{"formula": "N_2O≡Si dangling bond near the Si(001)/Si4O5N2 interface", "case": "4.1 Å into the amorphous Si4O5N2 from interface 1, total charge 0, reaction: Si-Cl + H2O → Si-OH + HCl", "xc": "r2SCAN+rVV10", "remark": "one path at one site in one model; an end point may not be fully relaxed; not checked against measurements", "back-reaction barrier, Eb,rev [eV]": 0.78}
{"formula": "bare rutile SnO2(110)", "case": "reaction SiMe3(NMe2) → SiMe3* + NMe2* (dissociative adsorption), periodic surface cell, 1.29 nm²", "xc": "rev-vdW-DF2//r2SCAN+rVV10", "remark": "r2SCAN+rVV10 missed its lab check on barriers; a spin crossing wasn't calculated; charge probably enters the slab's conduction band, so it's sensitive to the k-mesh and method; sensitive to the slab's thickness; the path was followed in a higher electronic state", "reverse barrier height Eb,rev [eV]": 1.80}
{"formula": "a regular Al-Sn bond near the interface of amorphous Al2O3 on SnO(001)", "case": "0.7 Å into the SnO from interface 1, total charge 0, reaction: Al-Sn + H2O → Al-OH + H-Sn", "xc": "RPBE", "remark": "one path at one site in one model; an end point may not be fully relaxed; not checked against measurements", "back-reaction barrier, Eb,rev [eV]": 1.64}
{"formula": "amorphous HfO2 with 6.7 F per nm²", "case": "etch step *HfF4 + HF(g) → *HfF4-F + H (on 1 O) (HF splitting its H-F bond), at a site where one Hf atom starts bonded to O at 1.96, O at 2.03, O at 2.03, F at 2.16, F at 2.18, F at 2.25, F at 2.43 Å, 1.19 nm² cell", "xc": "r2SCAN+rVV10", "remark": "not checked against measurements; a barrierless path may exist; a higher saddle may lie on the way; one patch of a glass that a learned potential made; one site of one small amorphous model; other bonds change too; the product isn't quite the equation's; the saddle covers only a later part of the step; the saddle covers only part of the step; the surface is metastable, as it has a lower form", "transition-state energy relative to the final state, ETS − EFS [eV]": 0.15}
{"formula": "Ta(110) with 3.3 F per nm² on its terrace", "case": "etch step *TaOF2 + *F → TaOF3(g) (the Ta is an adatom, and takes F from the terrace), 1.23 nm² cell", "xc": "RPBE//r2SCAN+rVV10", "remark": "not checked against measurements", "reverse barrier from the adsorbed products [eV]": 0.21}
{"formula": "•Si≡(Ge,O,Si) dangling bond near the interface of the HfO2/SiO2/Si0.75Ge0.25(001) stack with the Si0.75Ge0.25 strained to Si", "case": "0.6 Å into the Si0.75Ge0.25 from interface 1, the upper (001) face of Si0.75Ge0.25 against SiO2, total charge 0, reaction: Si-H + NH3 → Si-NH2 + H2", "xc": "r2SCAN+rVV10", "remark": "one path at one site in one model; an end point may not be fully relaxed; the products have a lower arrangement; not checked against measurements", "back-reaction barrier, Eb,rev [eV]": 0.94, "total-energy change from initial to final state [eV]": 2.72}
{"formula": "N dangling bond (back-bonded to two Si) near the nitrided SiO2/Si(110) interface", "case": "0.3 Å into the amorphous SiO2 from interface 2, total charge +1, reaction: N-H + H in a bond of the channel → bare N + H2", "xc": "HISS", "remark": "one path at one site in one model; the atom ends bonded to another, not bare; a route with other bond changes is lower; not checked against measurements", "back-reaction barrier, Eb,rev [eV]": 2.01}
{"formula": "a regular Si-Si bond near the interface of SiO2 on Si0.75Ge0.25(001) strained to Si", "case": "1.6 Å into the Si0.75Ge0.25 from interface 1, total charge 0, reaction: Si-Si + NH3 → Si-NH2 + H-Si", "xc": "RPBE", "remark": "one path at one site in one model; not checked against measurements", "back-reaction barrier, Eb,rev [eV]": 1.52}
{"formula": "O vacancy near the amorphous HfO2/amorphous In3GaZn2O8 interface", "case": "6.4 Å into the amorphous In3GaZn2O8 from interface 1, total charge +2, reaction: H in the O vacancy + H on a nearby anion → the vacancy + H2", "xc": "r2SCAN", "remark": "one path at one site in one model; an end point may not be fully relaxed; not checked against measurements", "back-reaction barrier, Eb,rev [eV]": 0.74}
{"formula": "2×1-reconstructed Ge(001), otherwise H-terminated", "case": "reaction Si3H8(g) → Si2H5* + SiH3* (dissociative adsorption) at the two atoms of one dimer (bare Ge and bare Ge), periodic surface cell, 2.56 nm²", "xc": "rev-vdW-DF2//r2SCAN+rVV10", "remark": "r2SCAN+rVV10 missed its lab check on barriers; one fragment hasn't reached its own site; other bonds change too", "reverse barrier height Eb,rev [eV]": 0.19}
{"formula": "near-interface Si dangling bond with two C and one N back-bonds at nitrided SiO2 on 4H-SiC(11-20)", "case": "0.6 Å into the 4H-SiC from interface 2, total charge -1, reaction: Si-H → bare Si + H in a nearby bond", "xc": "r2SCAN", "remark": "one path at one site in one model; the bonds that change differ from those named; the same calculation in HSE06 missed its lab check", "back-reaction barrier, Eb,rev [eV]": 0.22}
{"formula": "α-cristobalite SiO2(101) with 4.9 single silanols per nm²", "case": "etch step (*O)3Sn(OH) + HF(g) + H2O(g) → (*O)3SnF + H2O(g) + H2O(g) (HF replacing OH, with H2O as the proton's relay; Sn in place of the reacting Si atom), 1.63 nm² cell", "xc": "r2SCAN+rVV10", "remark": "this method missed its lab check on barriers; a barrierless path may exist; a higher saddle may lie on the way; the saddle covers only a later part of the step; the saddle covers only part of the step", "reverse barrier from the adsorbed products [eV]": 0.08}
{"formula": "an O vacancy near the interface of Al2O3 on GaN(0001)", "case": "0.8 Å into the amorphous Al2O3 from interface 1, the Ga face, (0001), of GaN against Al2O3, total charge +1, reaction: H in the O vacancy → the vacancy + H on a nearby anion", "xc": "r2SCAN", "remark": "one path at one site in one model; the products have a lower arrangement; not checked against measurements", "back-reaction barrier, Eb,rev [eV]": 0.63, "total-energy change from initial to final state [eV]": 1.85}
{"formula": "Ti(0001) with a terrace Cl coverage of 5.1 nm⁻²", "case": "etch step *TiCl2 + *Cl → TiCl3(g) (the Ti is an adatom, and takes Cl from the terrace), 1.19 nm^2 surface supercell", "xc": "RPBE//r2SCAN+rVV10", "remark": "not checked against measurements; a higher saddle may lie on the way; its electronic state is in doubt; r2SCAN+rVV10's magnetism here may be an artefact; the product is barely a minimum", "reverse barrier from the adsorbed products [eV]": 0.00}
{"formula": "N dangling bond (backed by two Si and one Ga) near the interface of Si3N4 on the polar faces of Al0.25Ga0.75N", "case": "1.5 Å into the amorphous Si3N4 from interface 1, the metal face, (0001), of Al0.25Ga0.75N against Si3N4, total charge 0, reaction: N• + H2 → N-H + H", "xc": "HSE06", "remark": "one path at one site in one model; the bonds that change differ from those named; the released atom ends up bonded, not free; more than one step, with one saddle converged; not checked against measurements", "back-reaction barrier, Eb,rev [eV]": 2.63}
{"formula": "clean Si(001)-(2×1) surface with rebonded SB step edges", "case": "reaction PH3(g) → PH2* + H* (dissociative adsorption) at two neighbouring rebonded atoms at a step's foot (bare Si and bare Si), periodic surface cell, 4.73 nm²", "xc": "r2SCAN+rVV10", "remark": "this method missed its lab check on barriers; a structure isn't fully relaxed; other bonds change too; the steps were kept buckled, though a level form with spins is lower in some methods", "reverse barrier height Eb,rev [eV]": 1.45}
{"formula": "regular gallium-oxygen bond near the interface of amorphous HfO2 on amorphous InGa3Zn2O8", "case": "2.2 Å into the amorphous InGa3Zn2O8 from interface 1, total charge 0, reaction: Ga-O + HF → Ga-F + H-O", "xc": "r2SCAN+rVV10", "remark": "one path at one site in one model; the bonds that change differ from those named; an end point may not be fully relaxed; more than one step, with one saddle converged; the path dips below its end; the products have a lower arrangement; not checked against measurements", "back-reaction barrier, Eb,rev [eV]": 0.61}
{"formula": "an O vacancy near the interface of amorphous HfO2 on amorphous In2O3", "case": "0.3 Å into the amorphous In2O3 from interface 2, total charge 0, reaction: the O vacancy + H2 → 2 H on its cations", "xc": "RPBE", "remark": "one path at one site in one model; an end point may not be fully relaxed; not checked against measurements", "back-reaction barrier, Eb,rev [eV]": 0.49}
{"formula": "As_2O≡Ga• defect near the interface of Al2O3 on cation-ended In0.5Ga0.5As(001)", "case": "0.5 Å into the In0.5Ga0.5As from interface 2, the lower cation-terminated (001) face of In0.5Ga0.5As against Al2O3, total charge 0, reaction: Ga• + HCl → Ga-Cl + H", "xc": "r2SCAN+rVV10", "remark": "one path at one site in one model; the dangling bond's spin starts on another atom; the released atom ends up bonded, not free; the products have a lower arrangement; not checked against measurements", "back-reaction barrier, Eb,rev [eV]": 1.15, "total-energy change from initial to final state [eV]": -1.09}
{"formula": "dimerized Si0.5Ge0.5(100)-(2×1) with all dimer atoms singly capped by hydrogen", "case": "etch step (*Si)Ge(OH)3 + H2O(g) → *SiH + Ge(OH)4(g) (H2O breaking the last Ge-Si back bond; once the site has reacted with 2 H2O), initial coordination shell of the reacting Ge: 3 O at 1.78, 1.79 and 1.80 Å plus 1 Si at 2.39 Å, scissile bond 2.39 Å, supercell area 1.22 nm²", "xc": "r2SCAN+rVV10", "remark": "this method missed its lab check on barriers; a higher saddle may lie on the way; may include the relief of strain in an etched pit; one random arrangement of the alloy; the saddle covers only part of the step", "reverse barrier from the adsorbed products [eV]": 1.81}
{"formula": "regular Hf-O bond near the interface of amorphous HfO2 on monolayer WSe2", "case": "2.4 Å into the amorphous HfO2 from interface 1, total charge 0, reaction: Hf-O + H2O → Hf-OH + H-O", "xc": "RPBE", "remark": "one path at one site in one model; the end is hardly a minimum; the products have a lower arrangement; not checked against measurements", "back-reaction barrier, Eb,rev [eV]": 0.04, "total-energy change from initial to final state [eV]": 0.97}
{"formula": "clean ruthenium (0001) surface", "case": "reaction MoCl4* → MoCl3* + Cl* (further dissociation; following MoCl5 → MoCl4* + Cl*; the grafted Mo is bonded to one Ru of the surface), periodic surface cell, 1.01 nm²", "xc": "r2SCAN+rVV10", "remark": "not checked against measurements; other bonds change too", "reverse barrier height Eb,rev [eV]": 0.68}
{"formula": "bare AlN(10-10) slab", "case": "etch step *AlCl + HCl(g) → *AlCl-Cl + H (on 1 N) (HCl splitting its H-Cl bond; once the site has reacted with 1 HCl), supercell cross-section 0.93 nm²", "xc": "rev-vdW-DF2//r2SCAN+rVV10", "remark": "not checked against measurements; a barrierless path may exist; a higher saddle may lie on the way; other bonds change too; the product isn't quite the equation's; the saddle covers only a later part of the step; the saddle covers only part of the step", "back-reaction barrier [eV]": 0.03}
{"formula": "bare InP(110)", "case": "etch step *InF + F2(g) → *InF-F + F (on 1 P) (F2 splitting its F-F bond; once the site has reacted with 1 F2), 1.47 nm² cell", "xc": "rev-vdW-DF2//r2SCAN+rVV10", "remark": "not checked against measurements; a barrierless path may exist; a higher saddle may lie on the way; a lower path may exist; the saddle covers only a later part of the step; the saddle covers only part of the step", "transition-state energy relative to the final state, ETS − EFS [eV]": 0.08}